potassium gold zirconium telluride K2Au2ZrTe4 [C222]
functional: BLYP
computed band gap: 0.85 eV

hafnium zirconium molybdenum nitride HfZrMoN3 [P-6m2], Nb dopant on a Zr site (Nb(Zr)) (site 1 of 2), on 1 of 8 sublattice sites
functional: DFT-PBEsol
DOS within ~0.4 eV of EF: 0.515 states/eV per atom

ordered NbSnS3.5Se0.5 [P3m1], neutral Nb monovacancy (V(Nb)) (next to 3 S and 3 Se), 36-atom simulation cell, with respect to the elemental phases
functional: BEEF-vdW
remark: doubtful: it includes the strain energy of another functional's geometry
ΔEf: 3.79 eV

tantalum palladium telluride TaPdTe5 [Cmcm], 2D sheet, N = 2 layers
functional: rev-vdW-DF2
DOS within ~0.2 eV of EF: 0.315 states/eV per atom